{"formula": "Ti4C3N", "sg": "R-3m", "case": "S substituting for N, 1 in 4", "xc": "DFT-PBEsol", "a-axis length [Å]": 3.058, "c-axis length [Å]": 29.86, "mean dopant–neighbour distance over the 6 closest atoms [Å]": 2.310, "relative change in volume per atom [%]": 3.378}
{"formula": "ordered GaSe₀.₅S₀.₅", "sg": "Cm", "case": "two-dimensional crystal, 2-layer", "xc": "PBE+D3(BJ)", "cleavage energy [J/m^2]": 0.3}
{"formula": "ordered In₀.₇₅Ga₀.₂₅N(010)", "sg": "Cm", "case": "slab thickness = 7.0 Å", "xc": "DFT-r2SCAN", "ionisation energy [eV]": 5.6}
{"formula": "Ba2SnPbZr4O12", "sg": "Amm2", "xc": "DFT-r2SCAN", "remark": "doubtful", "hole effective mass (harmonic mean over directions) [m_e]": 1.201}